rev-vdW-DF2 predicts that 6-layer WSe₂ with the layer registry AbA/BcB/AbA/CaC/BcB/CaC (sites lettered from the bottom, anions in capitals) (remark: not checked against measurements; sensitive to the choice of valence shells) has an areal binding energy per interlayer interface of 22.49 meV/Å^2.